DFT results

r2SCAN+rVV10 predicts that Sr2Pt4InBi3 [P-4m2] has a bismuth 6s occupation number per atom of 1.8, a Bi 6s-band center vs. EF (occupied states) of -11.52 eV, a bismuth 6p occupation number per atom of 3.5 and a Bi 6p-band center vs. EF (occupied states) of -3.74 eV.